Q: What does r2SCAN+rVV10 give for C12H8Br2S [Pc]?
A: The electron effective mass for density of states calculations is 7.8 m_e, the effective density of states for electrons at T = 300 K is 5.4e+20 cm⁻³, the energy of the next conduction band above the lowest one is 0.00 eV, the effective hole mass is 5.1 m_e, the valence band DOS mass is 5.4 m_e and the VB effective density of states at 300 K is 3.2e+20 cm⁻³.

Task: estimate the r2SCAN meta-GGA result for Y5NiGa2 [Pbam].
Answer: Fermi-level DOS projected onto Y 4d orbitals (per eV per Y atom) 0.81, Fermi-level DOS projected onto Ni 3d orbitals (per eV per Ni atom) 0.29, Fermi-level DOS projected onto Ga 4s orbitals (per eV per Ga atom) 0.018 and Fermi-level DOS projected onto Ga 4p orbitals (per eV per Ga atom) 0.58